compound; system; functional; remark; result
boron interstitial close to the SiO2/Si3N4 interface; 1.1 Å into the amorphous Si3N4 from interface 2, bonded to 1 N + 2 O at charge +3, bonded to 1 N + 1 O + 1 Si at charge -1; TASK; "one site in one model; a metastable level in HSE06; includes a wider rearrangement of the stack; its rebonding leaves an atom further out short of a bond; the defect moves or rebonds away from this site; the same calculation in HSE06 missed its lab check"; E(+3/+2) − EV, with EV of amorphous Si3N4 1.52 eV
near-interface nitrogen vacancy in a-Al2O3/a-Si3N4; 5.2 Å deep in the a-Si3N4 layer measured from interface 2, bonded to 3 Si; DFT-HSE06; "one site in one model; a metastable level; this method missed its lab check"; "E(+2/+1) − EV, with EV of amorphous Si3N4 0.27 eV; depth of the (+2/+1) defect level below the conduction band edge of amorphous Si3N4 4.17 eV; E(+2/+1) − EV, with EV of amorphous Al2O3 2.39 eV; depth of the (+2/+1) defect level below the conduction band edge of amorphous Al2O3 3.04 eV; E(+1/0) − EV, with EV of amorphous Si3N4 2.50 eV; depth of the (+1/0) defect level below the conduction band edge of amorphous Si3N4 1.94 eV"